Computed values

Compound, Symmetry, Case, Method, Remark, Result
EtOH adsorbed on α-cristobalite SiO2(101) with 4.9 Si-H per nm², -, "undissociated, 0.61 molecules/nm²", r2SCAN+rVV10, -, "shortest hydrogen bond (O-H···O, from the adsorbate's H to the acceptor) 2.21 Å"
monoclinic ZrO2, P21/c, "Hf_Zr-Ge_Zr associate, charge 0, atom: Ge with 6 O at 1.86 to 2.19 Å, part of the defect", HSE06 ΔSCF on r2SCAN geometries, such values missed their lab check, core-level Ge 2p binding-energy shift (relative to Ge on Zr's site at charge 0) 0.01 eV
uncoated ZrN(100) substrate, -, "ordered monolayer of the phosphonic acid C8H19O3P (R-PO(OH)2 → RPO3H* + ½ H2, R = octyl), grafting density 3.82 molecules/nm², 2 per simulation cell", BEEF-vdW on rev-vdW-DF2 geometries, this kind of calculation missed its lab check; such changes were mostly too negative, change in work function on coating 0.34 eV
Si(CH2)(CH3)3 + HCl abstraction channel of the gas-phase Cl + Si(CH3)4 reaction, -, -, transition-state theory with Eckart tunneling on PBE0-D3(BJ)//ωB97X-D3(BJ), -, "log10 of the rate constant in cm³ molecule⁻¹ s⁻¹ (100 °C, high-pressure limit) -9.4; log10 of the rate constant in cm³ molecule⁻¹ s⁻¹ (200 °C, high-pressure limit) -9.3; log10 of the rate constant in cm³ molecule⁻¹ s⁻¹ (300 °C, high-pressure limit) -9.3; log10 of the rate constant in cm³ molecule⁻¹ s⁻¹ (400 °C, high-pressure limit) -9.3"
"amorphous Si2N2O with 1.7 NH2, 3.4 OH and 3.4 NH per nm²", -, "etch step (*NH)2(*O)SiF + HCl(g) → (*NH)(*O)SiClF + *NH2 (HCl breaking the Si-N back bond), at the Si that starts bonded to F at 1.59, O at 1.64, N at 1.69 and N at 1.71 Å, whose 1.71 Å bond breaks, 1.18 nm² cell", RPBE//r2SCAN+rVV10, "not checked against measurements; its edge-sharing tetrahedra may be unusually reactive; one patch of a glass that a learned potential made; one site of one small amorphous model; the surface is metastable, as it has a lower form", reaction energy (from the separated reactants to the product) -0.03 eV
Ru_2/GaAs(110) (clean surface), -, "lowest-energy motif found, surface reactions not excluded", r2SCAN+rVV10, "this method missed its lab check; an atom lies within the surface; it reacts with the surface, and a lower structure may well be missing", binding energy per atom against isolated adatoms (positive if bound) 0.84 eV; energy per atom relative to the bulk metal 1.55 eV
"Na-In codoped zincblende ZnO with 25% and 25% of the cations replaced, respectively", -, "fully relaxed Zn24Na12In12O48 supercell, one special quasi-random structure", HSE06 on r2SCAN+rVV10 geometries, "not checked against measurements; a structure has almost no gap, so the k-mesh may be too coarse", energy relative to the wurtzite phase 40.3 meV per formula unit
"1,3-CHD* → cyclo[CH2CHCHCHCHCH]* + H* on the Cu(111) surface", -, "chd: 1,3-cyclohexadiene", rev-vdW-DF2, -, C-H distance in the transition state (breaking bond) 1.58 Å; magnitude of the transition state's imaginary frequency (rigid slab) 1042 cm-1; net Bader charge on the adsorbate in the transition state -0.29 e; zero-point correction to the forward barrier -0.18 eV
reaction AlH3(N(CH3)3)* → AlH2(N(CH3)3)* + H* on Al/Ni-terminated NiAl(110) precovered with 3.0 (EtCp) per nm², -, slab area 1.64 × 10⁻¹⁴ cm² per cell, harmonic transition-state theory on rev-vdW-DF2, "this method missed its lab check on clean surfaces' barriers; any barrier to entering the layer is left out; may be too fast, as any rise to the separated fragments isn't counted", "log10 of the reaction probability per collision from the gas (300 °C, if the layer doesn't block it) 0.0"
Al3O3N glass, -, "reaction Al-N + H2 → Al-H + H-N of one molecule with one Al-N bond, lowest identified by screening such bonds", r2SCAN on r2SCAN+rVV10 geometries, "barely checked against measurements; a learned potential made the glass; probably about 0.2 eV too low, to judge by coupled cluster on molecules; the search is unsure in glasses with a metal", transition-state energy (relative to the free gas and the empty glass) 1.34 eV
α-Al2O3, -, "Ge_Al-C_Al associate, charge 0, atom: Al with 6 O at 1.86 to 2.19 Å and 1 C at 2.10 Å, 2.1 Å from the defect", DFT (r2SCAN), -, Bader charge of Al (ground state) 2.51 e; change in the Bader charge of Al (from the perfect crystal) -0.01 e
bare AlN (10-10) substrate, -, "surface Al atom (bonded to 3 N, and to Cl of the adsorbate; level with the adsorbate-free surface's top heavy atom) beside reacted SiHCl3 (split into Cl2HSi (on Al and N) and Cl (on Al)), surface coverage 1.08 nm⁻²", r2SCAN+rVV10, other products may be lower, shortest bond length Al-N 1.85 Å; longest bond length Al-N 1.98 Å; bond length Al-Cl (to the adsorbate) 2.16 Å
HfO2 on Si(001), -, "O vacancy (charge 0; 5.3 Å into the amorphous HfO2 from the interface; nearest its centre are Hf at 2.0 Å, Hf at 2.0 Å and Hf at 2.1 Å) in a stack", PBEsol on HSE06 geometries, atoms' shifts narrowly missed their lab check; one small model of the interface, initial-state Hf 4f binding-energy shift caused by the defect (mean over 2 atoms 2.0 Å from the defect's centre) -0.18 eV; initial-state Hf 4f binding-energy shift caused by the defect (one atom 2.1 Å from the defect's centre) 0.06 eV; initial-state O 1s binding-energy shift caused by the defect (one atom 2.4 Å from the defect's centre) -0.01 eV; initial-state O 1s binding-energy shift caused by the defect (mean over 2 atoms 2.5 Å from the defect's centre) 0.20 eV; initial-state O 1s binding-energy shift caused by the defect (mean over 2 atoms 2.6 Å from the defect's centre) 0.15 eV; initial-state O 1s binding-energy shift caused by the defect (one atom 2.8 Å from the defect's centre) 0.07 eV
Pca2_1 Hf0.5Zr0.5O2 (101) slab in vacuum (6 cation layers), -, "polarization along c, alternating Hf and Zr planes, 1×2 supercell, 1 O²⁻ moved from the negative to the positive surface per 74 Å² cell", r2SCAN on r2SCAN+rVV10 geometries, not checked against measurements; the bare film is only metastable, "energy change from the bare film (per pair of charges put on the faces, negative if favorable) -0.692 eV"
monoclinic Ga2O3, -, "S_O-Be_Ga associate, defect charge +1, 4-fold Ga site (Ga–O 1.84–1.87 Å) and 3-fold O site (O–Ga 1.84–1.94 Å)", DFT (r2SCAN), -, Bader charge of O (one atom 3.1 Å from the defect's centre) -1.29 e; Bader charge of Ga (one atom 3.1 Å from the defect's centre) 1.92 e; Bader charge of Ga (one atom 3.2 Å from the defect's centre) 1.93 e; Bader charge of O (one atom 3.3 Å from the defect's centre) -1.30 e; Bader charge of O (mean over 3 atoms 3.9 Å from the defect's centre) -1.30 e; Bader charge of Ga (one atom 3.9 Å from the defect's centre) 1.91 e
C-type Sc2O3, -, "point defect Ag_Sc, 8a site, CN = 6 (O), d_avg = 2.12 Å", DD-RSH-CAM, -, "distance from the Ag atom to its nearest neighbour, O (charge -1) 2.19 Å; displacement of the Ag atom from the lattice site (charge -1) 0.00 Å; distance from the Ag atom to its nearest neighbour, O (charge -2) 2.33 Å; displacement of the Ag atom from the lattice site (charge -2) 0.27 Å"
ZrO2/SiO2 (IL)/Si(001), -, O atom (bonded to 2 Si at 1.60 to 1.68 Å with an angle of 146°; 2.5 Å from the defect's centre; at the Si/SiO2 interface at the channel's upper face) at interstitial H (charge +1; 0.9 Å into the Si from the Si/SiO2 interface at the channel's upper face) in a stack, HSE06 ΔSCF, atoms' shifts narrowly missed their lab check; one small model of the interface, core-level O 1s binding-energy shift (relative to the mean line inside the amorphous SiO2 on the channel's upper face without the defect) -0.03 eV
GaSb, -, "V_Sb-Si_Sb associate, charge +2, atom: Sb with 4 Ga at 2.60 to 2.69 Å, 4.4 Å from the defect", DFT (r2SCAN), -, Bader charge of Sb (ground state) -0.31 e; change in the Bader charge of Sb (from the perfect crystal) 0.00 e
a Si vacancy near the interface of nitrided SiO2 on Si(110), -, "2.7 Å into the Si from interface 1, at a site bonded to 4 Si", TASK, one site in one model; one charge is only metastable; the defect moves or rebonds away from this site; includes a wider rearrangement of the stack; its rebonding leaves an atom further out short of a bond; the same calculation in HSE06 missed its lab check, transition level above valence band of Si (0/-1) 1.19 eV
TiAlN2, I41/amd, "point defect Cl_i, lowest-energy site, Cl referenced to HCl with H2 as by-product", PBEsol on rescaled r2SCAN geometries, "not checked against measurements; the small cell strains the interstitial, raising its energy", solution energy (without zero-point energy) 7.98 eV; solution energy (with zero-point energy from r2SCAN) 8.00 eV
"clean, distorted cubic TaN(100) surface", -, "surface Ta atom (bonded to 5 N, and to Cl and Mo of the adsorbate; 0.5 Å below the adsorbate-free surface's top heavy atom; one of 2 alike) beside reacted MoOCl4 (split into Cl4Mo (on N and Ta) and O (on Ta)), surface coverage 0.65 nm⁻²", PBEsol ΔSCF on r2SCAN+rVV10 geometries, "its lab check passed, but had no case like this; the thin slab distorts; the surface is metastable, as it has a lower form; the slab is probably too thin, so it may be 0.4 eV off; its calibration, in a metal, may not carry over; other products may be lower", "core-level Ta 4f7/2 binding energy (from the Fermi level, calibrated to one measured line) 23.90 eV"
a Si dangling bond (backed by three N) with added F near the interface of Si3N4 on the polar faces of Al0.25Ga0.75N, -, "5.1 Å into the amorphous Si3N4 from interface 2, the N face, (000-1), of Al0.25Ga0.75N against Si3N4", hybrid DFT (HSE06), "one site in one model; the site was built around H, so may be tight; a lower structure may be missing; not checked against measurements", binding energy (positive if bound) relative to a free F atom (charge 0 before and after) 6.49 eV; binding energy (positive if bound) relative to a free F atom (Fermi level at the VBM of Al0.25Ga0.75N) 4.64 eV; binding energy (positive if bound) relative to a free F atom (Fermi level at mid-gap of Al0.25Ga0.75N) 6.49 eV; binding energy (positive if bound) relative to a free F atom (Fermi level at the CBM of Al0.25Ga0.75N) 5.94 eV
"hydroxylated bixbyite In2O3(111), with 3.4 bridging OH per nm²", -, "Sn atom (in C6H18N3Sn; bonded to 3 N, and to O of the surface) of the adsorbed product of the step O-H* + Sn(NMe2)4 → O-Sn(NMe2)3* + HNMe2, coverage 0.56 per nm²", PBEsol ΔSCF on r2SCAN+rVV10 geometries, "its lab check passed, but had no case like this; its calibration, in a metal, may not carry over; the product may have lower forms", "core-level Sn 3d5/2 binding energy (from the vacuum level of the adsorbate-free surface, calibrated to one measured line) 490.86 eV"
"Ge(100)-(2×1), with one SH and one H on each dimer, and every SH on the same side of the row", -, "etch step (*Ge)2(*GeH)Ge(SH) + HF(g) + HF(g) → (*Ge)2(*GeH)GeF + HF(g) + H2S(g) (HF replacing SH, with a second HF as the proton's relay), at a site where one Ge atom starts bonded to S at 2.26, Ge at 2.45, Ge at 2.46, Ge at 2.50 Å, 1.28 nm² cell", transition-state theory on r2SCAN+rVV10, this method missed its lab check on barriers; the products lie above the transition state, "log10 of the rate constant of crossing the barrier in s⁻¹ (from the adsorbed state, 25 °C) -2.9; log10 of the rate constant of crossing the barrier in s⁻¹ (from the adsorbed state, 250 °C) 3.5; log10 of the rate constant of crossing the barrier in s⁻¹ (from the adsorbed state, 600 °C) 6.9"
GaN, -, "F_N-Ca_Ga associate, charge 0, spin 1/2, about C1 symmetry, nucleus: N with 4 Ga at 1.93 to 1.96 Å, 1.96 Å from the atom with the most spin, the lower in isotropic coupling's size of 2 such", hybrid DFT (HSE06), this charge is never the stable one, isotropic ¹⁴N hyperfine coupling a 36.8 MHz; axial ¹⁴N hyperfine coupling b (A∥ = a + 2b) 3.81 MHz; quadrupole coupling eQVzz/h of ¹⁴N 0.18 MHz; field-gradient asymmetry η 0.81; net spin on the atom (in its Voronoi cell) 0.086 electrons; net s spin on the atom (in its PAW sphere) 0.012 electrons
prereactive complex in the gas-phase abstraction reaction of F atoms with In(CH3)3 forming In(CH2)(CH3)2 and HF, -, spin doublet, ωB97M-V//ωB97X-D3(BJ), not checked against measurements, enthalpy at 298 K relative to the separated reactants -262.5 kJ/mol
amorphous Hf0.5Zr0.5O2/amorphous SiO2 heterostructure, -, O atom (bonded to 2 Si at 1.71 to 1.76 Å and 1 Zr at 2.16 Å; 1.5 Å from the defect's centre; 0.7 Å into the amorphous SiO2 from the interface) at an O vacancy (charge +2; 0.3 Å into the amorphous Hf0.5Zr0.5O2 from the interface) in a stack, r2SCAN ΔSCF on HSE06 geometries, atoms' shifts narrowly missed their lab check; one small model of the interface; includes a wider rearrangement of the stack; atoms move off their sites; includes this model's interface dipole, core-level O 1s binding-energy shift (relative to the mean line inside the amorphous Hf0.5Zr0.5O2 without the defect) 3.69 eV
rock salt Al0.75Sc0.25N with As on 8.33% of the anion sites, -, "fully relaxed Al36Sc12N44As4 supercell, one special quasi-random structure", DFT (LDA), the same calculation in r2SCAN+rVV10 missed its lab check, energy relative to the wurtzite phase 210.9 meV per formula unit
"amorphous mixed oxide of indium, gallium and zinc in the atomic proportions 10:1:1", -, "O atom (bonded to 3 In at 2.07 to 2.10 Å), sample 5, generated by quenching, no defect introduced", HSE06 on r2SCAN geometries, such values missed their lab check; a learned potential made the glass, quadrupole coupling C_Q of ¹⁷O 5.88 MHz
AlN (P63mc) with Tl on 2.78% of the Al sites (1.3×10²¹ cm⁻³), -, "periodic array of neutral dopants, at the undoped r2SCAN lattice", DFT (r2SCAN), not checked against measurements, mean linear lattice strain if the cell were freed 0.522 %; lattice strain along c if the cell were freed 0.659 %; lattice strain perpendicular to c if the cell were freed 0.454 %; linear lattice strain per dopant density 3.91 Å³; calculated change in the band gap from the dopants' lattice strain alone -0.133 eV
gaseous NiMe2(tmeda), -, name: dimethyl(tetramethylethylenediamine)nickel, B2GP-PLYP-D3(BJ)//ωB97X-D3(BJ), -, electronic energy of the triplet relative to the singlet 0.81 eV
polar orthorhombic (Pca21) HfO2 with La on 6.25% of the cation sites and P on 6.25% of the cation sites, -, "stress-free, one quasi-random Hf28La2P2O64 cell, single domain, axis 1 the long one and 3 along the polarization as counted from fluorite", DFT (r2SCAN), not checked against measurements, "piezoelectric constant d33 -3.6 pm/V; piezoelectric constant d31 -5.9 pm/V; piezoelectric constant d32 -3.7 pm/V; piezoelectric constant d15 7.5 pm/V; piezoelectric constant d24 -3.9 pm/V; piezoelectric constant d33,f of a clamped film (along c) -6.48 pm/V"